{"formula": "B2 PtAl (110)", "sg": "#221", "case": "19.7 Å thick film", "xc": "WC", "work function [eV]": 4.9}
{"formula": "ZrTi2N3 (001)", "sg": "#71", "case": "4.6 Å thick film", "xc": "PBEsol", "work function [eV]": 3.6}
{"formula": "nickeline (NiAs)", "sg": "P63/mmc", "case": "(11-20) surface, 5.4 Å film", "xc": "vdW-DF-C09", "work function [eV]": 4.8}
{"formula": "Fe (001)", "sg": "#225", "case": "3.4 Å thick film", "xc": "r2SCAN+rVV10", "remark": "doubtful", "work function [eV]": 4.9, "measured": "Fe (Im-3m): work function = 4.4 eV ((001) face, approximate value)"}